Calculated properties

With r2SCAN meta-GGA, we obtain for TaZrCN [R3m] a density of states within about 0.2 eV of the Fermi level of 0.293 states/eV per atom, a mean Fermi velocity of 7.600 10⁵ m/s, a Drude plasma energy (mean over directions) of 6.720 eV, a Drude plasma energy (in the basal plane) of 7.329 eV, a Drude plasma energy (along c) of 5.296 eV and a resistivity times mean free path, ρλ (mean over directions) of 9.419 10⁻¹⁶ Ω m².
Calculations on indium monochloride [Cmcm] ((001) plane strained biaxially by +1.5%, remaining dimensions unchanged) with DFT-LDA yield an energy relative to the unstrained cell of 0.757 meV/atom and a mean in-plane stress, positive in tension of 0.807 GPa.
With WC, we obtain for Ir2RhZn [Pmm2] a density of states within about 0.2 eV of the Fermi level of 0.886 states/eV per atom and a mean Fermi velocity of 3.371 10⁵ m/s.
With optB86b-vdW, we obtain for TaTiW8 [P-1] (remark: doubtful: it includes the strain energy of another functional's geometry) a formation energy of -0.1 eV per atom.
Calculations on ScInAlN3 [P3m1] (-2.25% uniaxial strain along [1-100], other dimensions held) with HSE06 hybrid DFT yield a calculated band gap of 2.8 eV.
With TASK, we obtain for InGeSbI6 [P312] a hole mass (harmonic mean over directions) of 0.320 m_e.
With HISS+SOC, we obtain for PoO2 [Fm-3m] (+3% biaxial strain in the (001) plane, other dimensions held) (remark: without LO-TO splitting) a highest zone-center phonon of 469 cm⁻¹.
Calculations on CsRb2Ir3S6 [Cm] (-2% biaxial strain parallel to (001)) with MS-B86bl yield an energy relative to the unstrained cell of 10.94 meV/atom and a mean in-plane stress, positive in tension of -3.980 GPa.